We ran r2SCAN+D3 on ZrI2 in C2/m and found that its largest atomic moment is 0.56 μB, its magnetisation is 0.00 T and its lead of parallel spins over the best other order is -70 meV per magnetic atom.
Measurements on La4Sb3 (I-43d) find a band gap of 0 eV (anti-Th3P4 type, a metal, no gap). We ran GGA-PBE on La4Sb3 in I-43d and found that its theoretical band gap is 0.00 eV.